According to DFT (r2SCAN), Ag2Cu2Ru3 (space group I4mm) has a cell volume per atom of 14 Å^3/atom.
According to DFT-LDA, Cu2F4Li (space group Fd-3m) has a cell volume per atom of 11 Å^3/atom.
According to PET-OMat-S (machine-learned potential), stannite Cu2ZnSiTe4 (space group I-42m) has a cell volume per atom of 27 Å^3/atom.
According to DFT (PBEsol), V4W3 (space group R-3m) has a cell volume per atom of 14 Å^3/atom.
At the hybrid DFT (HSE06) level, Sn4Pb2STe5 (space group P3m1) (-1.5% uniaxial strain along [11-20]) shows a cell volume per atom of 32 Å^3/atom.
According to DFT (r2SCAN), Cd2PbSeTe2 (space group P3m1) has a cell volume per atom of 37 Å^3/atom.
According to MACE-MPA-0 (machine-learned potential), CoGaGeSc2 (space group C2/m) (uniaxial [100] strain of -3%) has a cell volume per atom of 17 Å^3/atom.
At the hybrid DFT (HSE06) level, Al2C3Ti5 MAX phase (uniaxial [11-20] strain of +2%) shows a cell volume per atom of 13 Å^3/atom.
At the DFT (r2SCAN) level, Pb4SSe2Te (space group R3m) (ordered R3m structure with 30% unlike-atom pairs) shows a cell volume per atom of 30 Å^3/atom.
According to DFT (r2SCAN), RbZnAuTe2 (space group Cmme) (-1.2% biaxial strain in the (010) plane) has a cell volume per atom of 33 Å^3/atom.
According to DFT (r2SCAN), AgPd2Sn4 (space group R-3m) has a cell volume per atom of 22 Å^3/atom.
At the r2SCAN-L level, BiSbTi2Zr2 (space group I4mm) shows a cell volume per atom of 21 Å^3/atom.